DFT results

Formula  Space group  System  Functional  Remark  Result
C3H20N4O10  Fmm2  at 1 GPa  r2SCAN+D3(BJ)-ATM  doubtful  hole mass (harmonic mean over directions) 5.863 m_e
Mn₂Sb₃  #167  -  HSE06  -  calculated band gap 0.00 eV
Li₂CdTl  #216  -  PBEsol  -  volume 19.1 Å³/atom
SiC₂N₄  #224  +2.4% isotropic strain within the (111) plane  G0W0+BSE  doubtful: the result may have an error that comes from the set-up or the analysis  median energy of the optical transitions 8.091 eV
YInCO  #166  -  r2SCAN  -  density 6.128 g/cm³; mean distance to the nearest neighbour 2.259 Å; lattice constant a 3.608 Å; lattice constant c 33.43 Å; mean distance from the In site to its first shell of neighbours 2.163 Å
In3PAs2  I-4m2  -  GFN1-xTB (tight binding)  -  lowest optical phonon at the zone centre (negative if imaginary) 24.30 cm⁻¹
TaSn  #139  -  r2SCAN  -  density 11.08 g/cm³; mean distance to the nearest neighbour 2.863 Å; lattice constant a 3.449 Å; lattice constant c 15.11 Å; mean distance from the Ta site to its 13 nearest neighbours 3.065 Å
PbGaBO₄  #62  -  PBEsol  -  formation energy -1.98 eV/atom